First-principles data

- β-Si3N4 (0001) with surface densities of 6.0 nm⁻² for NH2 and 6.0 nm⁻² for NH, Cl atom (in Cl3Zr; bonded to Zr; accepting an H bond from N; one of 2 alike) of the adsorbed product of the step N-H* + ZrCl4 → N-ZrCl3* + HCl, coverage 0.67 per nm²: r²SCAN+rVV10 (remark: the product may have lower forms) length of the Cl–Zr bond 2.54 Å, d(H···A) of the H-bond accepted from N 2.31 Å, height above the topmost non-hydrogen atom of the adsorbate-free surface 2.3 Å